Simulation summary

Crystal & Space group & Theory & Result \\
\hline
CsCmSiS4 & Pnma & r²SCAN+rVV10 & mean atoms-in-molecules (AIM) charge on Cs 0.84 e; average Bader charge of Cm 1.90 e; mean atoms-in-molecules (AIM) charge on Si 2.71 e; mean atoms-in-molecules (AIM) charge on S -1.36 e \\
Cs3CdH5 & I4/mcm & r²SCAN & mean atoms-in-molecules (AIM) charge on Cs 0.79 e; mean atoms-in-molecules (AIM) charge on Cd 0.51 e; mean atoms-in-molecules (AIM) charge on H -0.57 e \\
Tl4NpO5 & I4/m & r²SCAN+U & mean atoms-in-molecules (AIM) charge on Tl 0.70 e; mean atoms-in-molecules (AIM) charge on Np 2.79 e; mean atoms-in-molecules (AIM) charge on O -1.12 e \\
CaFeSiO5 & C2/c & r²SCAN+U & mean atoms-in-molecules (AIM) charge on Ca 1.64 e; mean atoms-in-molecules (AIM) charge on Fe 2.04 e; mean atoms-in-molecules (AIM) charge on Si 3.30 e; mean atoms-in-molecules (AIM) charge on O -1.40 e \\
Sc4FeIn & C2/c & r²SCAN & mean atoms-in-molecules (AIM) charge on Sc 1.21 e; mean atoms-in-molecules (AIM) charge on Fe -2.43 e; mean atoms-in-molecules (AIM) charge on In -2.40 e \\
C11H16N2O3 & P-1 & r²SCAN+rVV10 & mean atoms-in-molecules (AIM) charge on C 0.47 e; mean atoms-in-molecules (AIM) charge on H 0.07 e; mean atoms-in-molecules (AIM) charge on O -1.22 e; mean atoms-in-molecules (AIM) charge on N -1.32 e \\
Ca8NiAg2 & C2/m & r²SCAN & mean atoms-in-molecules (AIM) charge on Ca 0.97 e; mean atoms-in-molecules (AIM) charge on Ni -2.61 e; mean atoms-in-molecules (AIM) charge on Ag -2.42 e \\
VMnAs2 & P-3m1 & r²SCAN & mean atoms-in-molecules (AIM) charge on V 1.16 e; mean atoms-in-molecules (AIM) charge on Mn 0.88 e; mean atoms-in-molecules (AIM) charge on As -1.02 e \\
Zr6RuSn2 & P-62m & r²SCAN & mean atoms-in-molecules (AIM) charge on Zr 1.00 e; mean atoms-in-molecules (AIM) charge on Ru -2.48 e; mean atoms-in-molecules (AIM) charge on Sn -1.75 e \\
C4H14Cl2N2O & C2/c & r²SCAN+rVV10 & mean atoms-in-molecules (AIM) charge on C 0.28 e; mean atoms-in-molecules (AIM) charge on H 0.28 e; mean atoms-in-molecules (AIM) charge on O -1.22 e; mean atoms-in-molecules (AIM) charge on N -1.11 e; mean atoms-in-molecules (AIM) charge on Cl -0.77 e \\
RbK2VSe4 & I-42m & r²SCAN+rVV10 & mean atoms-in-molecules (AIM) charge on Rb 0.80 e; mean atoms-in-molecules (AIM) charge on K 0.81 e; mean atoms-in-molecules (AIM) charge on V 1.47 e; mean atoms-in-molecules (AIM) charge on Se -0.97 e \\
Ca2Au3Ge2 & C2/m & r²SCAN & mean atoms-in-molecules (AIM) charge on Ca 1.41 e; mean atoms-in-molecules (AIM) charge on Au -0.74 e; mean atoms-in-molecules (AIM) charge on Ge -0.30 e \\
C16H12O2S2 & P2_1/c & r²SCAN+rVV10 & mean atoms-in-molecules (AIM) charge on C 0.08 e; mean atoms-in-molecules (AIM) charge on H 0.06 e; mean atoms-in-molecules (AIM) charge on O -1.16 e; mean atoms-in-molecules (AIM) charge on S 0.20 e \\
Ni6Au2NS & R-3m & r²SCAN & mean atoms-in-molecules (AIM) charge on Ni 0.46 e; mean atoms-in-molecules (AIM) charge on Au -0.42 e; mean atoms-in-molecules (AIM) charge on N -1.21 e; mean atoms-in-molecules (AIM) charge on S -0.72 e \\
V6CN3 & R3 & r²SCAN & mean atoms-in-molecules (AIM) charge on V 1.18 e; mean atoms-in-molecules (AIM) charge on C -1.86 e; mean atoms-in-molecules (AIM) charge on N -1.74 e \\
CaMgZnIn & F-43m & r²SCAN & mean atoms-in-molecules (AIM) charge on Ca 1.27 e; mean atoms-in-molecules (AIM) charge on Mg 1.44 e; mean atoms-in-molecules (AIM) charge on Zn -1.05 e; mean atoms-in-molecules (AIM) charge on In -1.65 e \\
C8H14O6 & P2_1 & r²SCAN+rVV10 & mean atoms-in-molecules (AIM) charge on C 0.52 e; mean atoms-in-molecules (AIM) charge on H 0.21 e; mean atoms-in-molecules (AIM) charge on O -1.19 e \\
Ba4AuN & Cmcm & r²SCAN & mean atoms-in-molecules (AIM) charge on Ba 0.86 e; mean atoms-in-molecules (AIM) charge on Au -1.59 e; mean atoms-in-molecules (AIM) charge on N -1.86 e \\
CaIrGeSi2 & I4mm & r²SCAN & mean atoms-in-molecules (AIM) charge on Ca 1.41 e; mean atoms-in-molecules (AIM) charge on Ir -2.29 e; mean atoms-in-molecules (AIM) charge on Ge -0.48 e; mean atoms-in-molecules (AIM) charge on Si 0.68 e \\
LaY15O24 & C2 & r²SCAN & mean atoms-in-molecules (AIM) charge on La 2.09 e; mean atoms-in-molecules (AIM) charge on Y 2.21 e; mean atoms-in-molecules (AIM) charge on O -1.47 e \\
TaV6Mo2 & C2/m & r²SCAN & mean atoms-in-molecules (AIM) charge on Ta 0.02 e; mean atoms-in-molecules (AIM) charge on V 0.30 e; mean atoms-in-molecules (AIM) charge on Mo -0.92 e \\
Rb2GeCl5F & I4mm & r²SCAN+rVV10 & mean atoms-in-molecules (AIM) charge on Rb 0.88 e; mean atoms-in-molecules (AIM) charge on Ge 2.10 e; mean atoms-in-molecules (AIM) charge on Cl -0.62 e; mean atoms-in-molecules (AIM) charge on F -0.75 e \\
Bi2CoO6 & P321 & r²SCAN+U & mean atoms-in-molecules (AIM) charge on Bi 2.43 e; mean atoms-in-molecules (AIM) charge on Co 1.58 e; mean atoms-in-molecules (AIM) charge on O -1.07 e \\
Tl4SBrF & P2_1/m & r²SCAN+rVV10 & mean atoms-in-molecules (AIM) charge on Tl 0.62 e; mean atoms-in-molecules (AIM) charge on S -1.00 e; mean atoms-in-molecules (AIM) charge on Br -0.68 e; mean atoms-in-molecules (AIM) charge on F -0.79 e \\